Simulation summary

We ran harmonic transition-state theory on rev-vdW-DF2 on the decomposition of CO* into C* and O* over Ru(10-15) with a pre-existing adlayer of 8.9 CO/nm² (1.35 nm² cell) (remark: this method missed its lab check on clean surfaces' barriers; the layer rearranges into a higher form than its reference, and a lower one may exist; the search may have missed a lower arrangement of the layer) and found that its log10 of the forward rate constant in s⁻¹ (200 °C) is 0.9, its log10 of the forward rate constant in s⁻¹ (300 °C) is 3.0, its log10 of the forward rate constant in s⁻¹ (400 °C) is 4.4 and its log10 of the backward rate constant in s⁻¹ (300 °C, per site at unit coverages) is 4.7.
When the reaction Ta(NH2)Cl5* → Ta(NH)Cl5* + H* on N-terminated ε-TaN(10-11) is calculated with harmonic transition-state theory on optB88-vdW//rev-vdW-DF2 (remark: the same calculation in rev-vdW-DF2 missed its lab check on barriers), the log10 of the forward rate constant in s⁻¹ (200 °C) is 8.7, the log10 of the forward rate constant in s⁻¹ (300 °C) is 9.4, the log10 of the forward rate constant in s⁻¹ (400 °C) is 10.0 and the log10 of the backward rate constant in s⁻¹ (300 °C, per site at unit coverages) is -7.1.
We ran harmonic transition-state theory on optB88-vdW//rev-vdW-DF2 on bond scission in adsorbed SiH2F2 yielding SiHF2* + H* on the Si/Ti-terminated (131) plane of the C54 polymorph of TiSi2 (Miller indices for a < b < c) (remark: the same calculation in rev-vdW-DF2 missed its lab check on barriers) and found that its log10 of the forward rate constant in s⁻¹ (200 °C) is 13.0, its log10 of the forward rate constant in s⁻¹ (300 °C) is 13.1, its log10 of the forward rate constant in s⁻¹ (400 °C) is 13.1, its log10 of the backward rate constant in s⁻¹ (300 °C, per site at unit coverages) is 9.0 and its log10 of the reaction probability per collision from the gas (300 °C) is 0.0.
When *TaI4 → *TaI3 + *I on TaSi2(10-12) (Si-terminated) is calculated with harmonic transition-state theory on RPBE//rev-vdW-DF2, the log10 of the forward rate constant in s⁻¹ (200 °C) is 12.2, the log10 of the forward rate constant in s⁻¹ (300 °C) is 12.2 and the log10 of the forward rate constant in s⁻¹ (400 °C) is 12.2.
We ran harmonic transition-state theory on r2SCAN+rVV10//rev-vdW-DF2 on the reaction Ti(NH)I4* + H* → Ti(NH)I3* + HI* on N/Ti-terminated TiN(100) (remark: the same calculation in rev-vdW-DF2 missed its lab check on barriers; the barrier may be too low, as DFT didn't follow the whole path) and found that its log10 of the forward rate constant in s⁻¹ (200 °C, per site at unit coverages) is -2.4, its log10 of the forward rate constant in s⁻¹ (300 °C, per site at unit coverages) is 0.3, its log10 of the forward rate constant in s⁻¹ (400 °C, per site at unit coverages) is 2.2 and its log10 of the backward rate constant in s⁻¹ (300 °C, per site at unit coverages) is 3.1.
When SiBr2Cl2(ads) → SiBr2Cl(ads) + Cl(ads) on TiSi(210) (Si termination, b < c < a setting) is calculated with harmonic transition-state theory on rev-vdW-DF2 (remark: this method missed its lab check on barriers; only an estimate, as no saddle converged), the log10 of the forward rate constant in s⁻¹ (200 °C) is 9.3, the log10 of the forward rate constant in s⁻¹ (300 °C) is 9.9, the log10 of the forward rate constant in s⁻¹ (400 °C) is 10.2, the log10 of the backward rate constant in s⁻¹ (300 °C, per site at unit coverages) is -7.1 and the log10 of the reaction probability per collision from the gas (300 °C) is -1.2.
We ran harmonic transition-state theory on optB88-vdW//rev-vdW-DF2 on *CH3C(CH)N → *CH2C(CH)N + *H on CoSi2(111) (Si-terminated) (remark: the same calculation in rev-vdW-DF2 missed its lab check on barriers) and found that its log10 of the forward rate constant in s⁻¹ (200 °C) is 0.9, its log10 of the forward rate constant in s⁻¹ (300 °C) is 2.9, its log10 of the forward rate constant in s⁻¹ (400 °C) is 4.3 and its log10 of the backward rate constant in s⁻¹ (300 °C, per site at unit coverages) is 6.9.
We ran harmonic transition-state theory on r2SCAN+rVV10//rev-vdW-DF2 on the reaction Rh(cod)(Cp)* → Rh(cyclo[CH2CH2CHCHCH2CHCHCH])(Cp)* + H* on Rh(111) precovered with 5.1 H per nm² (1.57 nm² cell, cod: 1,5-cyclooctadiene) (remark: the same calculation in rev-vdW-DF2 missed its lab check on clean surfaces' barriers; the slab's lower magnetic state isn't used; may be too fast, as any rise to the separated fragments isn't counted) and found that its log10 of the forward rate constant in s⁻¹ (200 °C) is 5.6, its log10 of the forward rate constant in s⁻¹ (300 °C) is 7.0 and its log10 of the forward rate constant in s⁻¹ (400 °C) is 8.0.
When the SiI2OH* ⟶ SiI2* + OH* dissociation on the mixed Ru/Si-terminated (110) facet of RuSi (CsCl type) is calculated with harmonic transition-state theory on RPBE//rev-vdW-DF2, the log10 of the forward rate constant in s⁻¹ (200 °C) is 0.7, the log10 of the forward rate constant in s⁻¹ (300 °C) is 2.9, the log10 of the forward rate constant in s⁻¹ (400 °C) is 4.3 and the log10 of the backward rate constant in s⁻¹ (300 °C, per site at unit coverages) is 13.0.
We ran harmonic transition-state theory on rev-vdW-DF2 on the reaction Ir(cyclo[CCH2CH2CHCHCH2CH2CH])(MeCp)* → Ir(MeCp)* + cyclo[CCH2CH2CHCHCH2CH2CH]* on Ir(211) (remark: this method missed its lab check on barriers) and found that its log10 of the forward rate constant in s⁻¹ (200 °C) is 12.3, its log10 of the forward rate constant in s⁻¹ (300 °C) is 12.4, its log10 of the forward rate constant in s⁻¹ (400 °C) is 12.4 and its log10 of the backward rate constant in s⁻¹ (300 °C, per site at unit coverages) is 8.0.
When Mo(NH2)F3* → Mo(NH2)F2* + F* on the Mo/N-terminated β-Mo2N(001) surface is calculated with harmonic transition-state theory on r2SCAN+rVV10//rev-vdW-DF2 (remark: the same calculation in rev-vdW-DF2 missed its lab check on barriers; may include the slab's own magnetism; an earlier saddle may be higher), the log10 of the forward rate constant in s⁻¹ (200 °C) is 1.1, the log10 of the forward rate constant in s⁻¹ (300 °C) is 3.2 and the log10 of the forward rate constant in s⁻¹ (400 °C) is 4.7.
We ran harmonic transition-state theory on r2SCAN+rVV10//rev-vdW-DF2 on SiHOC(CH3)(CHC(CH3)(O))* → acac* + SiH* on Mo(111) (acac: acetylacetonate) (remark: the same calculation in rev-vdW-DF2 missed its lab check on barriers; the barrier may be far too high, as the path may not begin at the reactant's lowest pose; no saddle, as the path falls straight to the products) and found that its log10 of the forward rate constant in s⁻¹ (200 °C) is 8.7, its log10 of the forward rate constant in s⁻¹ (300 °C) is 9.5, its log10 of the forward rate constant in s⁻¹ (400 °C) is 10.0 and its log10 of the backward rate constant in s⁻¹ (300 °C, per site at unit coverages) is 3.2.
When the reaction HMe-amd* → Me-amd* + H* on Al-terminated θ-CuAl2(001) (HMe-amd: N,N'-dimethylacetamidine, Me-amd: N,N'-dimethylacetamidinate) is calculated with harmonic transition-state theory on rev-vdW-DF2 (remark: this method missed its lab check on barriers), the log10 of the forward rate constant in s⁻¹ (200 °C) is 4.9, the log10 of the forward rate constant in s⁻¹ (300 °C) is 6.5, the log10 of the forward rate constant in s⁻¹ (400 °C) is 7.7, the log10 of the backward rate constant in s⁻¹ (300 °C, per site at unit coverages) is 2.8 and the log10 of the reaction probability per collision from the gas (300 °C) is 0.0.
We ran harmonic transition-state theory on r2SCAN+rVV10//rev-vdW-DF2 on acac* + CH3CH2OH* → Hacac* + CH3CH2O* on Co(0001) (Hacac: acetylacetone (enol), acac: acetylacetonate) (remark: the same calculation in rev-vdW-DF2 missed its lab check on barriers) and found that its log10 of the forward rate constant in s⁻¹ (200 °C, per site at unit coverages) is 11.3, its log10 of the forward rate constant in s⁻¹ (300 °C, per site at unit coverages) is 11.4, its log10 of the forward rate constant in s⁻¹ (400 °C, per site at unit coverages) is 11.5 and its log10 of the backward rate constant in s⁻¹ (300 °C, per site at unit coverages) is 11.0.
When the reaction Co(Cp)* → Co(cyclo[CCHCHCHCH])* + H* on Co/Si-terminated CoSi(100) is calculated with harmonic transition-state theory on rev-vdW-DF2 (remark: this method missed its lab check on barriers), the log10 of the forward rate constant in s⁻¹ (200 °C) is 4.4, the log10 of the forward rate constant in s⁻¹ (300 °C) is 5.8, the log10 of the forward rate constant in s⁻¹ (400 °C) is 6.8 and the log10 of the backward rate constant in s⁻¹ (300 °C, per site at unit coverages) is 11.0.
We ran harmonic transition-state theory on r2SCAN+rVV10//rev-vdW-DF2 on Al(CH2CHCH2)(CH3)* → Al(CH3)* + CH2CHCH2* on Al/Ir-terminated IrAl(110) (remark: the same calculation in rev-vdW-DF2 missed its lab check on barriers) and found that its log10 of the forward rate constant in s⁻¹ (200 °C) is 10.4, its log10 of the forward rate constant in s⁻¹ (300 °C) is 10.8, its log10 of the forward rate constant in s⁻¹ (400 °C) is 11.1 and its log10 of the backward rate constant in s⁻¹ (300 °C, per site at unit coverages) is 5.2.
We ran harmonic transition-state theory on r2SCAN+rVV10//rev-vdW-DF2 on the reaction SiHF2(a) → SiHF(a) + F(a) on δ-Ni2Si(100), Ni termination, b < a < c axis convention (remark: the same calculation in rev-vdW-DF2 missed its lab check on barriers) and found that its log10 of the forward rate constant in s⁻¹ (200 °C) is 1.6, its log10 of the forward rate constant in s⁻¹ (300 °C) is 3.5, its log10 of the forward rate constant in s⁻¹ (400 °C) is 4.9 and its log10 of the backward rate constant in s⁻¹ (300 °C, per site at unit coverages) is 9.4.
When the reaction CH3CNCH3(a) → CH3NCCH2(a) + H(a) on IrSi(011), Si termination, b < a < c axis convention is calculated with harmonic transition-state theory on rev-vdW-DF2 (remark: this method missed its lab check on barriers), the log10 of the forward rate constant in s⁻¹ (200 °C) is 1.9, the log10 of the forward rate constant in s⁻¹ (300 °C) is 3.7, the log10 of the forward rate constant in s⁻¹ (400 °C) is 5.0 and the log10 of the backward rate constant in s⁻¹ (300 °C, per site at unit coverages) is 6.4.
When *CH3 → *CH2 + *H on RuAl(100) (Al-terminated) is calculated with harmonic transition-state theory on RPBE//rev-vdW-DF2, the log10 of the forward rate constant in s⁻¹ (200 °C) is -8.6, the log10 of the forward rate constant in s⁻¹ (300 °C) is -5.1, the log10 of the forward rate constant in s⁻¹ (400 °C) is -2.5 and the log10 of the backward rate constant in s⁻¹ (300 °C, per site at unit coverages) is 2.3.
When the reaction AlClF* → AlCl* + F* on Al/Ni-terminated NiAl(110) is calculated with harmonic transition-state theory on RPBE//rev-vdW-DF2, the log10 of the forward rate constant in s⁻¹ (200 °C) is 5.5, the log10 of the forward rate constant in s⁻¹ (300 °C) is 6.8, the log10 of the forward rate constant in s⁻¹ (400 °C) is 7.8 and the log10 of the backward rate constant in s⁻¹ (300 °C, per site at unit coverages) is 12.0.
We ran harmonic transition-state theory on optB88-vdW//rev-vdW-DF2 on the reaction Ni(acac)2* → Ni(acac)* + acac* on Ni/Si-terminated NiSi(111) (acac: acetylacetonate) (remark: the same calculation in rev-vdW-DF2 missed its lab check on barriers; an adsorbed state has a lower form, perhaps behind a barrier; DFT didn't follow the whole path) and found that its log10 of the forward rate constant in s⁻¹ (200 °C) is 11.7, its log10 of the forward rate constant in s⁻¹ (300 °C) is 11.8 and its log10 of the forward rate constant in s⁻¹ (400 °C) is 11.9.
We ran harmonic transition-state theory on optB88-vdW//rev-vdW-DF2 on the elementary step OC(O)C(O)CC(O)O* + * → OC(O)CC(O)CO* + O* on Cu(111) (remark: the same calculation in rev-vdW-DF2 missed its lab check on barriers; a lower path, on which other bonds change too, may exist) and found that its log10 of the forward rate constant in s⁻¹ (200 °C) is -0.1, its log10 of the forward rate constant in s⁻¹ (300 °C) is 2.3, its log10 of the forward rate constant in s⁻¹ (400 °C) is 3.9 and its log10 of the backward rate constant in s⁻¹ (300 °C, per site at unit coverages) is 8.7.
When the elementary step HN(CH3)2* + * → CH3NHCH2* + H* on W(110) is calculated with harmonic transition-state theory on optB88-vdW//rev-vdW-DF2 (remark: the same calculation in rev-vdW-DF2 missed its lab check on barriers), the log10 of the forward rate constant in s⁻¹ (200 °C) is 6.4, the log10 of the forward rate constant in s⁻¹ (300 °C) is 7.5, the log10 of the forward rate constant in s⁻¹ (400 °C) is 8.2, the log10 of the backward rate constant in s⁻¹ (300 °C, per site at unit coverages) is 1.4 and the log10 of the reaction probability per collision from the gas (300 °C) is 0.0.
When *AlCl4 → *AlCl3 + *Cl on Al3Ta(110) (Al-terminated) is calculated with harmonic transition-state theory on rev-vdW-DF2 (remark: this method missed its lab check on barriers), the log10 of the forward rate constant in s⁻¹ (200 °C) is 11.9, the log10 of the forward rate constant in s⁻¹ (300 °C) is 12.0, the log10 of the forward rate constant in s⁻¹ (400 °C) is 12.1 and the log10 of the backward rate constant in s⁻¹ (300 °C, per site at unit coverages) is 10.0.